Computed values

compound & system & functional & remark & harmonic wavenumber of the band's lowest mode [cm-1] & harmonic wavenumber of the band's highest mode [cm-1] \\
\hline
clean (2 × 1) Si(001) surface & band of the bend of GeH bonded to three Si (2 modes per cell) at the reacting site after the step SiH3CH3(g) → SiH2CH3* + H* (at neighbouring atoms of two dimers in one row (bare Ge and bare Ge)), 2.4 nm² cell & r²SCAN+rVV10 & the product may have lower forms & 567 & 575 \\